lawrencite (FeCl₂) (R3̄m), structure relaxed with r2SCAN+D4 by HSE06 (remark: on the structure from r²SCAN+D4, of the electrons alone, at long wavelengths) => refractive index 1.83, linear birefringence 0.197; vs measured: refractive index 1.567 (lawrencite, at 589 nm)
YAlO₃ (Pnma), r2SCAN+rVV10 optimized structure by r²SCAN (remark: of the electrons alone, at long wavelengths) => refractive index 1.96, linear birefringence 0.0316; vs measured: refractive index 1.95 (single crystal, at 370 nm, Ce-activated), size of the birefringence 0.017 (single crystal, at 589 nm)
Sr(NO3)2 (Pa-3) by r²SCAN0 (remark: of the electrons alone, at long wavelengths) => refractive index 1.53, linear birefringence 0.000; vs measured: refractive index 1.567 (at 589.3 nm, 293 K)
X2-Y₂SiO₅ (C2/c) by r²SCAN (remark: of the electrons alone, at long wavelengths) => refractive index 1.82, linear birefringence 0.0274; vs measured: refractive index 1.8 (at 420 nm, at emission peak wavelength)